Simulation summary

Sc6Ni2Sn (space group Immm) by r2SCAN => magnetic moment 0.00 μB per atom
Lu3InS6 (space group Cmc21) by r2SCAN+rVV10 => lattice thermal conductivity along a at 300 K by the Boltzmann equation in r2SCAN 2.75 W/(m K), lattice thermal conductivity along b at 300 K by the Boltzmann equation in r2SCAN 2.20 W/(m K), lattice thermal conductivity along c at 300 K by the Boltzmann equation in r2SCAN 3.38 W/(m K), free path beyond which half of the heat is carried at 300 K by the Boltzmann equation in r2SCAN 49.8 nm, mean lattice thermal conductivity with one isotope of each element at 300 K by the Boltzmann equation in r2SCAN 2.78 W/(m K), share of the heat-carrying phonons' scattering that is by four-phonon collisions at 300 K by the Boltzmann equation in r2SCAN 5.9 %
GaAl2N3 (space group Cmc21), temperature: 300 by Boltzmann equation in r2SCAN => mean lattice thermal conductivity at 300 K by the Boltzmann equation in r2SCAN 111.29 W/(m K), lattice thermal conductivity in its worst direction at 300 K by the Boltzmann equation in r2SCAN 105.69 W/(m K), ratio of the best direction's lattice thermal conductivity to the worst's at 300 K by the Boltzmann equation in r2SCAN 1.10, mean width of the phonons, as a share of their frequency, at 300 K by the Boltzmann equation in r2SCAN 0.28 %, share of the lattice thermal conductivity that is tunnelling between modes at 300 K by the Boltzmann equation in r2SCAN 0.18 %
NaAg2Te2 (space group P-3m1) by optB86b-vdW => density 6.10 g/cm³, energy above competing phases 53 meV/atom, states at Fermi level 0.66 per eV per atom
Zn2GeSiP4 (space group I-4) by TASK => calculated excess of the least direct gap over the band gap in TASK 0.45 eV
ilmenite-type MnTiO3(0001) slab by r2SCAN+U => ionization energy 4.62 eV
Mg2Zn3SeS4 (space group Cm) by r2SCAN => volume 21.4 Å³ per atom
ThTa2O7 (space group Imma), (110) surface by r2SCAN+rVV10 => surface energy 0.94 J/m²